{"compound": "L12 LaPd3", "space_group": "Pm-3m", "method": "r2SCAN", "remark": "doubtful", "DOS within ~0.2 eV of EF [states/eV per atom]": 0.225}
{"compound": "corundum-type In2O3", "space_group": "R-3c", "system": "(10-11) face, 9.2 Å thick film", "method": "PBE", "average nearest-neighbor distance [Å]": 2.085, "film thickness measured between the outermost atomic centers [Å]": 8.923, "shortest nearest-neighbor distance [Å]": 2.009}
{"compound": "GeSiTaTi", "space_group": "Pmm2", "system": "Al_Ge defect, 25% Al-doped", "method": "rev-vdW-DF2", "DOS within ~0.4 eV of EF [states/eV per atom]": 0.517}
{"compound": "strontium hafnium titanium oxide (Sr2HfTiO6)", "space_group": "I4/m", "system": "(100) face, 11.3 Å thick film", "method": "PBE", "VBM depth below vacuum [eV]": 6.10}
{"compound": "HfPtSi2", "space_group": "Pmc21", "system": "neutral Si-on-Pt antisite, 32-atom cell, from the pure elements", "method": "PET-OMAD-S (machine-learned potential)", "E_form [eV]": 2.01}
{"compound": "tantalum vanadium carbide (TaVC2)", "space_group": "P4/mmm", "system": "(110) face, 10.8 Å thick film", "method": "PBEsol", "surface formation energy [J/m^2]": 1.62}
{"compound": "ordered Zr0.5Ti0.5Si2", "space_group": "F222", "system": "(110) face, 8.5 Å thick film", "method": "PBE", "E_vac − EF [eV]": 3.97}
{"compound": "MnSnGe", "space_group": "P4/nmm", "system": "(100) surface, 10.8 Å film", "method": "LDA", "remark": "not the ground state", "DOS within ~0.2 eV of EF [states/eV per atom]": 0.991, "spin polarization near EF [%]": -23.66, "largest on-site spin moment [μ_B]": 2.586}
{"compound": "MoS2Te2W", "space_group": "P-6m2", "system": "neutral S_W defect, relative to the pure elements, supercell of 24 atoms", "method": "MACE-MPA-0 (machine-learned potential)", "remark": "doubtful: it includes the strain energy of another functional's geometry", "E_form [eV]": 3.97}
{"compound": "Ge3PbSSeTe2", "space_group": "Pm", "method": "PBE", "average electron effective mass [m_e]": 0.27}
{"compound": "CuAu-type BiNa", "method": "LDA+SOC", "DOS within ~0.2 eV of EF [states/eV per atom]": 0.347}
{"compound": "gallium aluminum oxide (GaAlO3)", "space_group": "Cm", "system": "Zn_Ga defect (6-fold site), 1-in-6 replacement", "method": "PBEsol", "total spin moment per cell [μ_B]": 0.998, "largest on-site spin moment [μ_B]": 0.114}
{"compound": "stannite Cu2ZnGeS4", "space_group": "I-42m", "system": "neutral S vacancy, 32-atom cell", "method": "PBEsol", "mean outward NN displacement Δr around the defect [Å]": 0.307, "maximum displacement of a host atom from its unrelaxed position [Å]": 0.717}
{"compound": "ordered PbSe0.25S0.75", "system": "2D sheet", "method": "PBE", "calculated electronic band gap [eV]": 1.55}
{"compound": "Ni-Ag compound Ni2Ag3", "space_group": "C2/m", "system": "(100) face, 7.6 Å thick film", "method": "PBEsol", "surface formation energy [J/m^2]": 1.46}
{"compound": "NiP4Si3", "space_group": "Fmm2", "system": "Ga_Si defect (site 2 of 2), +0.75% (110) epitaxial strain, dopant fraction 1/12", "method": "PBEsol", "lattice parameter a [Å]": 7.281, "length of lattice vector b [Å]": 7.356, "unit-cell edge length c [Å]": 10.43, "doped-site bond distance d_avg, averaged over the 4 nearest neighbours [Å]": 2.328, "relative change in volume per atom [%]": 0.212}
{"compound": "MoSeTe", "space_group": "R3m", "system": "2D sheet, 1L", "method": "LDA", "remark": "doubtful", "CBM depth below vacuum [eV]": 4.53}
{"compound": "ordered PtS0.5Se1.5", "space_group": "P2/m", "method": "PBE+D3(BJ)", "formation energy from the elements [eV per atom]": -0.39}
{"compound": "HfTi2", "space_group": "C2/m", "system": "(110) surface, 11.5 Å film", "method": "LDA", "average nearest-neighbor distance [Å]": 2.752, "film thickness measured between the outermost atomic centers [Å]": 10.45, "shortest nearest-neighbor distance [Å]": 2.648}
{"compound": "Ru-Ga-Bi compound Ru2GaBi", "space_group": "P21", "system": "(001) face, 15.2 Å thick film", "method": "PBEsol", "surface formation energy [J/m^2]": 1.00}
{"compound": "orthorhombic CaF2", "system": "(010) face, 5.5 Å thick film", "method": "PBE+D3(BJ)", "VBM depth below vacuum [eV]": 8.52, "lab value": "CaF2 (Fm-3m): ionisation energy = 11.96 eV (printed as work function, Fermi energy plus half the gap)"}
{"compound": "ordered Zr0.5Ti0.5Ge", "space_group": "P-6m2", "method": "PET-OMat-S (machine-learned potential)", "formation energy from the elements [eV per atom]": -0.60}
{"compound": "Al2AsGaSb2", "space_group": "P3m1", "system": "(11-20) face, 8.6 Å thick film", "method": "PBEsol", "calculated minimum direct band gap [eV]": 1.150}
{"compound": "Al3N2P", "space_group": "Cmc21", "system": "(110) face, 15.1 Å thick film", "method": "PBE+D3(BJ)", "remark": "doubtful: it includes the strain energy of another functional's geometry", "surface formation energy [J/m^2]": 1.62}